Calculated properties

bare (110) surface of GaAs, etch step CHF3(g) → CHF2 (on 1 As) + F (on 1 Ga) (CHF3 breaking its C-F bond), lateral cell size: 1.35 nm²
functional: transition-state theory on HSE06-D3(BJ)//r2SCAN+rVV10
remark: not checked against measurements
log₁₀[r(1 Torr, 25 °C)/s⁻¹] for reaction from the gas phase (r per free site): -19.2
log₁₀[r(1 Torr, 250 °C)/s⁻¹] for reaction from the gas phase (r per free site): -10.2
log₁₀[r(1 Torr, 600 °C)/s⁻¹] for reaction from the gas phase (r per free site): -5.1
decadic logarithm of the barrier-crossing rate constant in s⁻¹ from the adsorbed state at 25 °C: -13.0
decadic logarithm of the barrier-crossing rate constant in s⁻¹ from the adsorbed state at 250 °C: -2.5
decadic logarithm of the barrier-crossing rate constant in s⁻¹ from the adsorbed state at 600 °C: 3.1

otherwise unpassivated InN(10-10) surface, reaction NH3(g) + C2H5* → NH2* + C2H6(g) (exchange with a surface group; the molecule's H atom bonds to the surface group's C atom, and the rest of the molecule stays on the surface) at a surface In atom, co-adsorbed H on an adjacent N, slab supercell with 1.61 nm² surface area per side
functional: transition-state theory on r2SCAN+rVV10
remark: not checked against measurements; the barrier may be largely the molecule's release from another site
log10 of the gas-surface reaction rate in s⁻¹ per free site at a reactant gas pressure of 1 Torr and 400 °C: 1.9
log10 of the gas-surface reaction rate in s⁻¹ per free site at a reactant gas pressure of 1 Torr and 550 °C: 1.9
log10 of the gas-surface reaction rate in s⁻¹ per free site at a reactant gas pressure of 1 Torr and 700 °C: 2.0
log k (base 10, s⁻¹) referenced to the adsorbed state, T = 400 °C: 2.0
log k (base 10, s⁻¹) referenced to the adsorbed state, T = 550 °C: 4.0
log k (base 10, s⁻¹) referenced to the adsorbed state, T = 700 °C: 5.4